DFT results

formula & system & theory & remark & aluminum 2p3/2 core-electron binding energy shift (ΔCEBE) from the same level in the substrate [eV] \\
\hline
bare α-Al2O3(0001) & surface Al atom (bonded to 3 O and H; 0.4 Å above the adsorbate-free surface's top heavy atom) beside intact adsorbed SiHCl3, coverage 0.73 per nm² & HSE06 ΔSCF on r²SCAN+rVV10 geometries & its lab check passed, but had no case like this; at best metastable, as a reacted form is lower; a bond of the surface opens & 0.40 \\